DFT results

Al/Rh(100) (fcc) with one Al adatom per cell, surface unit cell of area 116 Å²
functional: r²SCAN
remark: not checked against measurements
k∥-conserving fraction of electron reflection: 0.79
electron band-switching probability on reflection: 0.29

bcc Mo(211) roughened by a half-monolayer strip of its own atoms between two straight steps, step edges separated by terraces of approximately 13.4 Å, cell area in the surface plane 73 Å²
functional: r²SCAN
remark: not checked against measurements
k∥-conserving fraction of electron reflection: 0.57
electron band-switching probability on reflection: 0.22

Al-terminated θ-CuAl2(110) roughened by 0.5 monolayer of its own atoms on random lattice sites, mean of 2 samples, cut with its top layer 1.35 Å above the next (Al) layer, termination variant 1, 163 Å² surface cell
functional: r²SCAN
remark: not checked against measurements
k∥-conserving fraction of electron reflection: 0.28
electron band-switching probability on reflection: 0.49